## RhAgS₂ in P2₁/m, monoclinic
DFT (r2SCAN) results
volume: 19.3 Å³ per atom

## CrLaTeO₆ in P-31c, trigonal, 300 K
r²SCAN+U results
lattice thermal conductivity within one 100 nm grain (a): 6.2 W/(m K)
lattice thermal conductivity within one 100 nm grain (b): 6.2 W/(m K)
lattice thermal conductivity within one 100 nm grain (c): 4.4 W/(m K)

## Nb2Co2InSb in I-42d
DFT (r2SCAN) results
vibrational free energy (50 K): 36 meV/atom
vibrational free energy (100 K): 33 meV/atom
vibrational free energy (200 K): 18 meV/atom
vibrational free energy (298 K): -8 meV/atom
vibrational free energy (600 K): -128 meV/atom
vibrational free energy (1000 K): -347 meV/atom

## Ta₃BiO₉ in P2₁/m, monoclinic, free carriers (electrons)
HSE06+SOC results
Seebeck coefficient at 900 K (doping 1e+18 per cm³): -813 μV/K
Seebeck coefficient at 900 K (doping 1e+19 per cm³): -615 μV/K
Seebeck coefficient at 900 K (doping 1e+20 per cm³): -417 μV/K
Seebeck coefficient at 900 K (doping 1e+21 per cm³): -218 μV/K

## BiLaBa₂O₆ in C2/m, monoclinic, holes in the valence band
r²SCAN+SOC results
Seebeck coefficient at 900 K (doping 1e+18 per cm³): 868 μV/K
Seebeck coefficient at 900 K (doping 1e+19 per cm³): 670 μV/K
Seebeck coefficient at 900 K (doping 1e+20 per cm³): 472 μV/K
Seebeck coefficient at 900 K (doping 1e+21 per cm³): 277 μV/K

## WAgSbO₆ in P-31c, trigonal, 600 K
DFT (r2SCAN) results
lattice thermal conductivity (a): 1.6 W/(m K)
lattice thermal conductivity (b): 1.6 W/(m K)
lattice thermal conductivity (c): 0.57 W/(m K)

## Sn₃Mg₂O₈ in P6₃mc, hexagonal, 600 K
DFT (r2SCAN) results
frequency below which heat is carried in 100 nm grains (50%): 71 cm-1
frequency below which heat is carried in 100 nm grains (90%): 172 cm-1

## Ta₃S₄ in P6₃/m, hexagonal
DFT (r2SCAN) results
mean on site force constant (Ta): 248 N/m
mean on site force constant (S): 185 N/m